orthorhombic LuSc3S3O4 [No. 38] by DFT-HSE06 (remark: doubtful: the cell and its end members may not have kept one structure) => mixing energy relative to Lu4S3O4 and Sc4S3O4 in the Amm2 structure 18.83 meV atom⁻¹